When SiCl3CH2CHCH2 on Co/Si-terminated CoSi2(110) is calculated with rev-vdW-DF2 (remark: this method missed its lab check), the adsorption energy (negative if bound) is -1.39 eV and the formation energy (against CH4(g), SiH4(g), HCl(g) and H2(g)) is -0.96 eV. When near-interface oxygen vacancy in a-HfO2/a-In3GaZn2O8 (3.4 Å deep in the a-HfO2 layer measured from interface 1, bonded to 3 Hf) is calculated with TASK (remark: one site in one model; one charge is only metastable; not converged with the cell's size; the same calculation in HSE06 missed its lab check), the transition level above valence band of amorphous In3GaZn2O8 (+1/0) is 2.73 eV.